Computed values

Mo2(PO4)3 [#1] / r2SCAN+U / average Bader volume per Mo atom 9.9 Å³ / average Bader volume per P atom 2.8 Å³ / average Bader volume per O atom 16.1 Å³
Bi8AuAsCl9 [#14] / r2SCAN+rVV10 / average Bader volume per Bi atom 27.4 Å³ / average Bader volume per Au atom 25.8 Å³ / average Bader volume per As atom 25.9 Å³ / average Bader volume per Cl atom 29.5 Å³